Y3Mg3PdZn2 (P-62m) was studied in r2SCAN, where its interband ε2 at 3 eV equals 7.7 and its interband ε2 at 5 eV equals 7.0. Within r²SCAN+rVV10, AuBi₂ (#164) is found to have a L* value of 93, an a* (CIELAB colour) of -2, a CIELAB b* of 0.00 and a CIELAB chroma C* of 2. phosphoric acid (H₃PO₄) (#14) was studied in r²SCAN+rVV10, where its elastic stiffness constant C11 equals 30.0 GPa, its elastic stiffness constant C12 equals 9.2 GPa, its elastic stiffness constant C13 equals 14.5 GPa, its elastic stiffness constant C22 equals 69.1 GPa, its elastic stiffness constant C23 equals 9.0 GPa and its elastic stiffness constant C33 equals 32.3 GPa. CoFeO(BO3) warwickite (Pnma) was studied in r²SCAN+U, where its electron DOS effective mass equals 5.9 m_0, its effective conduction band density of states (300 K) equals 3.6e+20 cm^-3, its energy offset of the next same-spin conduction band equals 0.00 eV, its separation between Ec↑ and Ec↓ equals 2.03 eV, its effective hole mass equals 5.3 m_0 and its hole density-of-states effective mass equals 6.1 m_0. Nb₃CP (#63) was studied in r2SCAN, where its unscreened plasma frequency equals 4.49 eV, its rms Fermi velocity ⟨v_F²⟩^(1/2) equals 4.46 ×10⁵ m/s, its bulk resistivity × electron mean free path equals 12.0 ×10⁻¹⁶ Ω m², its lowest Drude plasma frequency equals 3.45 eV, its largest principal plasma frequency equals 5.72 eV and its electrical resistivity times electron mean free path (ρ·λ) for transport along the best axis equals 8.52 ×10⁻¹⁶ Ω m². Within r2SCAN, Cr₄ZnGaN₂ (#187) is found to have a mean Bader charge on chromium atoms of 1.02 e, a mean Bader charge on zinc atoms of -0.38 e, a mean Bader charge on gallium atoms of -0.54 e and a mean Bader charge on nitrogen atoms of -1.58 e. C₂₀H₂₀Br₄I₂N₄ (#2) was studied in r²SCAN+rVV10, where its Vzz at the I nucleus equals 134 ×10²¹ V/m², its asymmetry parameter of the electric field gradient at I equals 0.15, its magnitude of the I quadrupole coupling constant equals 2223 MHz and its highest zero-field quadrupole resonance frequency of the I nuclei equals 664 MHz. SrCr(PO4)2 (P-1) was studied in r²SCAN+U, where its electron DOS effective mass equals 11 m_0, its effective conduction band density of states (300 K) equals 9e+20 cm^-3, its energy offset of the next same-spin conduction band equals 0.06 eV, its separation between Ec↑ and Ec↓ equals 1.91 eV, its effective hole mass equals 4.4 m_0 and its hole density-of-states effective mass equals 3.6 m_0. RbK₄CuO₂Se (#123) was studied in r²SCAN+SOC, where its r2SCAN-calculated gap including spin-orbit effects equals 1.45 eV. MnRhO4 (P21/c) was studied in r²SCAN+U, where its bulk modulus equals 236 GPa. Within r²SCAN+rVV10, C₁₀H₁₁CrNO₂ (#11) is found to have a Vzz at the N nucleus of -7.50 ×10²¹ V/m², an asymmetry parameter of the electric field gradient at N of 0.23, a magnitude of the N quadrupole coupling constant of 3.71 MHz, a highest zero-field quadrupole resonance frequency of the N nuclei of 2.99 MHz, a Vzz at the Cr nucleus of -2.91 ×10²¹ V/m² and an asymmetry parameter of the electric field gradient at Cr of 0.46. La₂Pd₃AuSn₄ (#115) was studied in r2SCAN, where its unscreened plasma frequency equals 4.82 eV, its rms Fermi velocity ⟨v_F²⟩^(1/2) equals 6.94 ×10⁵ m/s, its bulk resistivity × electron mean free path equals 15.1 ×10⁻¹⁶ Ω m², its lowest Drude plasma frequency equals 4.20 eV, its largest principal plasma frequency equals 5.10 eV and its electrical resistivity times electron mean free path (ρ·λ) for transport along the best axis equals 13.4 ×10⁻¹⁶ Ω m². Within r²SCAN+rVV10, K₂TlUS₄ (#10) is found to have a net spin moment of 0.00 Bohr magnetons per atom. KGeAsTe3 (P21/m) was studied in r²SCAN+rVV10, where its number of 4s electrons per arsenic atom in filled states equals 2.0, its As 4s-band center vs. VBM (occupied states) equals -10.51 eV, its number of 4p electrons per arsenic atom in filled states equals 2.9, its As 4p-band center vs. VBM (occupied states) equals -4.37 eV, its number of 5s electrons per tellurium atom in filled states equals 1.8 and its Te 5s-band center vs. VBM (occupied states) equals -10.96 eV. PdAuZnAl (#216) was studied in r2SCAN, where its ⟨V_Bader⟩(Pd) equals 19.0 Å^3, its ⟨V_Bader⟩(Au) equals 22.4 Å^3, its ⟨V_Bader⟩(Zn) equals 11.1 Å^3 and its ⟨V_Bader⟩(Al) equals 6.8 Å^3. Within r2SCAN, tungsten diarsenide (WAs₂) (#12) is found to have a mean Bader charge on tungsten atoms of 0.84 e and a mean Bader charge on arsenic atoms of -0.42 e. Within r2SCAN, Y12Co5Bi (Immm) is found to have a Vzz at the Bi nucleus of 7.17 ×10²¹ V/m², an asymmetry parameter of the electric field gradient at Bi of 0.34, a magnitude of the Bi quadrupole coupling constant of 73.2 MHz and a highest zero-field quadrupole resonance frequency of the Bi nuclei of 12.1 MHz. Within r²SCAN+U, vanadium(III) phosphate (VPO₄) (#9) is found to have a number of 3d electrons per vanadium atom in filled states of 3.0, a V 3d-band center vs. VBM (occupied states) of -2.41 eV, a number of 3p electrons per phosphorus atom in filled states of 1.0, a P 3p-band center vs. VBM (occupied states) of -6.90 eV, a number of 2p electrons per oxygen atom in filled states of 5.0 and an O 2p-band center vs. VBM (occupied states) of -4.63 eV. Within r²SCAN+rVV10, Sr₂Pd₃Bi₄ (#69) is found to have a volume of 26.6 A^3/atom. Sr₂RhPt₃Ge₄ (#115) was studied in r2SCAN, where its E_f equals -0.84 eV per atom. Within r2SCAN, Am₄Cm₆O₁₉ (#8) is found to have a magnitude of ms(Am) with SOC of 4.43 μB and a net spin moment μS from a spin-orbit calculation of 56.31 μB per formula unit. Within r2SCAN, Sc2Rh3Zn (P-3m1) is found to have a number of 3d electrons per scandium atom in filled states of 1.8, a centre of gravity of the occupied Sc 3d states with respect to the Fermi energy of -2.59 eV, a number of 4d electrons per rhodium atom in filled states of 8.5, a centre of gravity of the occupied Rh 4d states with respect to the Fermi energy of -2.45 eV, a number of 3d electrons per zinc atom in filled states of 10 and a centre of gravity of the occupied Zn 3d states with respect to the Fermi energy of -6.93 eV. ScAu8Al2 (C2/m) was studied in r2SCAN, where its DOS at the Fermi level equals 0.26 per eV per atom. Within r²SCAN+rVV10, LaSc₅Sb₆ (#12) is found to have a number of 5d electrons per lanthanum atom in filled states of 2.2, a number of 4f electrons per lanthanum atom in filled states of 0.2, a centre of gravity of the occupied La 4f states with respect to the Fermi energy of -1.58 eV, a number of 3d electrons per scandium atom in filled states of 1.8, a centre of gravity of the occupied Sc 3d states with respect to the Fermi energy of -2.04 eV and a number of 5s electrons per antimony atom in filled states of 1.6.